Calculated properties

1. a-InGaZnO4 (cooling rate 3 K/ps), O atom (neighbours Ga at 1.88 Å (which has 4 O), Zn at 1.93 Å (4 O), Zn at 2.08 Å (4 O), Zn at 2.11 Å (4 O); 2.5 Å from the defect) at an O vacancy (charge +2; the missing O was bonded to 1 In, 1 Ga and 2 Zn; nearest metals Zn at 2.1 Å, In at 2.2 Å, Zn at 2.3 Å, Ga at 2.6 Å and Ga at 3.6 Å): DFT (r2SCAN) (remark: not checked against measurements; a learned potential made the glass; includes a lasting rearrangement of the glass; without the cell's charged background, about 0.2 eV higher per unit of positive charge; with the core hole its sign may differ) ΔEB(O 1s, initial state) with respect to the pristine-film O average 0.15 eV, O 1s binding energy shift in the initial-state approximation, relative to the same atom without the defect 0.59 eV
2. amorphous InGaZnO_x (In/Ga/Zn molar ratio 1/3/6), O atom (bonded to 4 Zn; 2.96 Å from the defect) at an O vacancy (charge +2; the missing O was bonded to 4 Zn; nearest metals Zn at 2.2 Å, Zn at 2.3 Å, Zn at 2.5 Å, Zn at 2.6 Å and Zn at 2.7 Å): DFT (r2SCAN) (remark: not checked against measurements; a learned potential made the glass; without the cell's charged background, about 0.2 eV higher per unit of positive charge; with the core hole its sign may differ) ΔEB(O 1s, initial state) with respect to the pristine-film O average 0.19 eV, O 1s binding energy shift in the initial-state approximation, relative to the same atom without the defect 0.37 eV
3. amorphous InGaZnO_x (In/Ga/Zn molar ratio 2/1/2), O atom (bonded to 3 In; 3.25 Å from the defect) at an O vacancy (charge 0; the missing O was bonded to 2 In, 1 Ga and 1 Zn; nearest metals Zn at 1.5 Å, In at 1.9 Å, Ga at 2.5 Å, In at 2.6 Å and Zn at 3.1 Å): DFT (r2SCAN) (remark: not checked against measurements; a learned potential made the glass; with the core hole its sign may differ) ΔEB(O 1s, initial state) with respect to the pristine-film O average -0.25 eV, O 1s binding energy shift in the initial-state approximation, relative to the same atom without the defect 0.13 eV
4. amorphous InGaZnO_x (In/Ga/Zn molar ratio 2/1/1), O atom (bonded to 2 In and 1 Zn; 2.77 Å from the defect) at an O vacancy (charge 0; the missing O was bonded to 3 In and 1 Zn; nearest metals Zn at 1.8 Å, In at 1.9 Å, In at 2.1 Å, In at 2.2 Å and In at 3.6 Å): DFT (r2SCAN) (remark: not checked against measurements; a learned potential made the glass; includes a lasting rearrangement of the glass; with the core hole its sign may differ) ΔEB(O 1s, initial state) with respect to the pristine-film O average -0.65 eV, O 1s binding energy shift in the initial-state approximation, relative to the same atom without the defect 0.07 eV
5. amorphous In-Ga-Zn oxide (In:Ga:Zn = 3:1:2), O atom (bonded to 2 In, 1 Ga and 1 Zn; 2.93 Å from the defect) at an O vacancy holding one H (charge +1; as H on metal; the missing O was bonded to 3 In; nearest metals In at 2.1 Å, In at 2.2 Å, In at 2.6 Å, Zn at 3.3 Å and Zn at 3.5 Å): DFT (r2SCAN) (remark: not checked against measurements; a learned potential made the glass; without the cell's charged background, about 0.2 eV higher per unit of positive charge; with the core hole its sign may differ) ΔEB(O 1s, initial state) with respect to the pristine-film O average -0.24 eV, O 1s binding energy shift in the initial-state approximation, relative to the same atom without the defect -0.05 eV
6. amorphous Ga-Zn oxide (Ga:Zn = 1:1), O atom (bonded to 2 Ga and 2 Zn; to 2 Ga and 1 Zn without the defect; 2.59 Å from the defect) at an O vacancy holding one H (charge +1; as H on metal; the missing O was bonded to 2 Ga and 1 Zn; nearest metals Zn at 1.9 Å, Ga at 2.1 Å, Ga at 2.2 Å, Ga at 3.2 Å and Zn at 3.2 Å): DFT (r2SCAN) (remark: not checked against measurements; a learned potential made the glass; without the cell's charged background, about 0.2 eV higher per unit of positive charge; with the core hole its sign may differ) ΔEB(O 1s, initial state) with respect to the pristine-film O average 0.63 eV, O 1s binding energy shift in the initial-state approximation, relative to the same atom without the defect 0.08 eV
7. amorphous InGaZnO_x (In/Ga/Zn molar ratio 1/2/1), O atom (bonded to 1 In, 1 Ga and 1 Zn; 3.69 Å from the defect) at interstitial H (charge -1; as H on metal; nearest metals Zn at 1.7 Å, In at 2.0 Å, In at 2.6 Å, Zn at 3.0 Å and Ga at 3.1 Å): DFT (r2SCAN) (remark: not checked against measurements; a learned potential made the glass; usually not the lowest form at this charge; without the cell's charged background, about 0.2 eV higher per unit of positive charge; with the core hole its sign may differ) ΔEB(O 1s, initial state) with respect to the pristine-film O average 0.15 eV, O 1s binding energy shift in the initial-state approximation, relative to the same atom without the defect -0.06 eV
8. amorphous In-Ga-Zn oxide (In:Ga:Zn = 1:4:1), O atom (bonded to 2 In and 1 Ga; 3.84 Å from the defect) at interstitial H (charge -1; as a hydroxyl; nearest metals Ga at 2.4 Å, Ga at 2.4 Å, Ga at 2.5 Å, In at 2.7 Å and In at 2.9 Å): DFT (r2SCAN) (remark: not checked against measurements; a learned potential made the glass; metals trap two of the electrons, and in HSE06 such forms are almost never as stable as charge +1; includes a lasting rearrangement of the glass; without the cell's charged background, about 0.2 eV higher per unit of positive charge; with the core hole its sign may differ) ΔEB(O 1s, initial state) with respect to the pristine-film O average -0.20 eV, O 1s binding energy shift in the initial-state approximation, relative to the same atom without the defect -0.07 eV
9. amorphous InGaZnO_x (In/Ga/Zn molar ratio 4/2/3), O atom (of a hydroxyl; neighbours In at 2.17 Å (which has 5 O), In at 2.32 Å (6 O), In at 2.34 Å (6 O); H at 0.974 Å; 0.97 Å from the defect) at interstitial H (charge +1; as a hydroxyl; nearest metals Zn at 2.4 Å, In at 2.4 Å, In at 2.7 Å, In at 2.8 Å and In at 3.0 Å): DFT (r2SCAN) (remark: not checked against measurements; a learned potential made the glass; without the cell's charged background, about 0.2 eV higher per unit of positive charge; with the core hole its sign may differ) ΔEB(O 1s, initial state) with respect to the pristine-film O average 0.54 eV, O 1s binding energy shift in the initial-state approximation, relative to the same atom without the defect 1.25 eV
10. amorphous In-Zn mixed oxide with a molar In-to-Zn ratio of 1:1, O atom (bonded to 3 In and 1 Zn; 3.45 Å from the defect) at an O vacancy (charge +2; the missing O was bonded to 1 In and 3 Zn; nearest metals Zn at 2.0 Å, Zn at 2.2 Å, Zn at 2.5 Å, In at 2.6 Å and Zn at 3.4 Å): DFT (r2SCAN) (remark: not checked against measurements; a learned potential made the glass; without the cell's charged background, about 0.2 eV higher per unit of positive charge; with the core hole its sign may differ) ΔEB(O 1s, initial state) with respect to the pristine-film O average 0.77 eV, O 1s binding energy shift in the initial-state approximation, relative to the same atom without the defect 0.32 eV
11. amorphous InGaZnO_x (In/Ga/Zn molar ratio 4/1/1), O atom (bonded to 3 In and 1 Zn; 2.64 Å from the defect) at interstitial H (charge -1; as H on metal; nearest metals In at 1.9 Å, In at 2.2 Å, In at 2.5 Å, In at 2.6 Å and Zn at 3.2 Å): DFT (r2SCAN) (remark: not checked against measurements; a learned potential made the glass; usually not the lowest form at this charge; includes a lasting rearrangement of the glass; without the cell's charged background, about 0.2 eV higher per unit of positive charge; with the core hole its sign may differ) ΔEB(O 1s, initial state) with respect to the pristine-film O average -0.48 eV, O 1s binding energy shift in the initial-state approximation, relative to the same atom without the defect -0.23 eV
12. amorphous In-Zn oxide (In:Zn = 1:3), O atom (bonded to 1 In and 3 Zn; to 4 Zn without the defect; 3.71 Å from the defect) at an O vacancy holding one H (charge -1; as H on metal; the missing O was bonded to 1 In and 3 Zn; nearest metals Zn at 1.5 Å, Zn at 1.8 Å, In at 2.0 Å, Zn at 2.5 Å and Zn at 3.1 Å): DFT (r2SCAN) (remark: not checked against measurements; a learned potential made the glass; it may ionize in a larger cell; metals trap two of the electrons, and in HSE06 such forms are almost never as stable as charge +1; without the cell's charged background, about 0.2 eV higher per unit of positive charge; with the core hole its sign may differ) ΔEB(O 1s, initial state) with respect to the pristine-film O average 0.45 eV, O 1s binding energy shift in the initial-state approximation, relative to the same atom without the defect -0.21 eV
13. amorphous In-Ga mixed oxide with a molar In-to-Ga ratio of 1:1, O atom (bonded to 2 In and 1 Ga; 2.74 Å from the defect) at an O vacancy holding one H (charge +1; as H on metal; the missing O was bonded to 2 In and 1 Ga; nearest metals Ga at 1.7 Å, In at 2.1 Å, In at 2.8 Å, Ga at 3.1 Å and Ga at 3.2 Å): DFT (r2SCAN) (remark: not checked against measurements; a learned potential made the glass; without the cell's charged background, about 0.2 eV higher per unit of positive charge; with the core hole its sign may differ) ΔEB(O 1s, initial state) with respect to the pristine-film O average -0.15 eV, O 1s binding energy shift in the initial-state approximation, relative to the same atom without the defect 0.15 eV
14. amorphous In-Ga oxide (In:Ga = 3:1), O atom (bonded to 3 In; 2.55 Å from the defect) at an O vacancy holding one H (charge -1; as H on metal; the missing O was bonded to 3 In and 1 Ga; nearest metals Ga at 1.3 Å, In at 1.7 Å, In at 2.6 Å, In at 2.6 Å and In at 3.7 Å): DFT (r2SCAN) (remark: not checked against measurements; a learned potential made the glass; metals trap two of the electrons, and in HSE06 such forms are almost never as stable as charge +1; without the cell's charged background, about 0.2 eV higher per unit of positive charge; with the core hole its sign may differ) ΔEB(O 1s, initial state) with respect to the pristine-film O average 0.14 eV, O 1s binding energy shift in the initial-state approximation, relative to the same atom without the defect 0.25 eV